{"formula": "KNaMn4O9", "sg": "C2/m", "xc": "PBE+U", "enthalpy of formation [eV atom⁻¹]": -1.79}
{"formula": "tetragonal MoW2O9", "sg": "P4/mmm", "xc": "RPBE", "remark": "doubtful: it includes the strain energy of another functional's geometry", "enthalpy of formation [eV atom⁻¹]": -1.87}
{"formula": "tetragonal Pb5SeTe4", "sg": "I4/mmm", "xc": "r2SCAN", "enthalpy of formation [eV atom⁻¹]": -0.53}
{"formula": "ZrHfO4", "sg": "P4/mmm", "xc": "PBE", "remark": "doubtful: it includes the strain energy of another functional's geometry", "enthalpy of formation [eV atom⁻¹]": -3.43}
{"formula": "BaSrRu2O6", "sg": "P4/mmm", "xc": "PBEsol", "remark": "doubtful: it includes the strain energy of another functional's geometry", "enthalpy of formation [eV atom⁻¹]": -1.85}
{"formula": "monoclinic vanadyl arsenate (VAsO5)", "sg": "P21/c", "xc": "PBE+U", "enthalpy of formation [eV atom⁻¹]": -1.94}
{"formula": "In3ScO6", "sg": "R3", "xc": "PBE", "enthalpy of formation [eV atom⁻¹]": -1.98}
{"formula": "rhombohedral Ga2In2As3Sb", "sg": "R3m", "xc": "WC", "enthalpy of formation [eV atom⁻¹]": -0.17}
{"formula": "trigonal Cu3MoTi2", "sg": "P3m1", "xc": "PBE", "remark": "doubtful: it includes the strain energy of another functional's geometry", "enthalpy of formation [eV atom⁻¹]": 0.20}
{"formula": "cubic AlCuNiCo", "sg": "F-43m", "xc": "RPBE", "remark": "not the ground state", "enthalpy of formation [eV atom⁻¹]": -0.17}
{"formula": "trigonal GeC5", "sg": "P3m1", "xc": "PBEsol", "enthalpy of formation [eV atom⁻¹]": 0.74}
{"formula": "orthorhombic Ti2CN", "sg": "Pmm2", "xc": "MACE-MPA-0 (machine-learned potential)", "enthalpy of formation [eV atom⁻¹]": -1.37}
{"formula": "orthorhombic SiGe", "sg": "Pmm2", "xc": "PBE+SOC", "enthalpy of formation [eV atom⁻¹]": 0.03}
{"formula": "orthorhombic Zr2SrBaO6", "sg": "Cmmm", "xc": "PBEsol", "enthalpy of formation [eV atom⁻¹]": -3.36}
{"formula": "rhombohedral NiPb3Te4", "sg": "R3m", "xc": "LDA", "enthalpy of formation [eV atom⁻¹]": -0.04}
{"formula": "KScTi2O6", "sg": "Amm2", "xc": "MACE-MPA-0+D3(BJ) (machine-learned potential)", "enthalpy of formation [eV atom⁻¹]": -3.09}
{"formula": "NbNiAl", "sg": "Amm2", "xc": "PBE", "enthalpy of formation [eV atom⁻¹]": -0.43}
{"formula": "trigonal MoNbHf2N4", "sg": "P3m1", "xc": "LDA", "enthalpy of formation [eV atom⁻¹]": -1.39}
{"formula": "Ga3Tl3S2Se4", "case": "2D sheet", "xc": "PBE+D4", "remark": "doubtful: it includes the strain energy of another functional's geometry", "enthalpy of formation [eV atom⁻¹]": -0.30}
{"formula": "monoclinic Mo3WSe2Te6", "sg": "Cm", "xc": "rev-vdW-DF2", "enthalpy of formation [eV atom⁻¹]": -0.30}
{"formula": "rhombohedral Zn2SSe", "sg": "R-3m", "xc": "PBE", "enthalpy of formation [eV atom⁻¹]": -0.43}
{"formula": "SrGd2Se4", "sg": "I-42d", "xc": "PBE+U", "enthalpy of formation [eV atom⁻¹]": -2.16}
{"formula": "WSi2", "sg": "Fddd", "xc": "PBE", "enthalpy of formation [eV atom⁻¹]": 0.03, "experiment": "WSi2 (MoSi2-type, C11b, I4/mmm): formation enthalpy -92 kJ/mol (298 K)"}
{"formula": "orthorhombic InSc2N3", "sg": "Immm", "xc": "AM05", "remark": "doubtful: it includes the strain energy of another functional's geometry", "enthalpy of formation [eV atom⁻¹]": -1.18}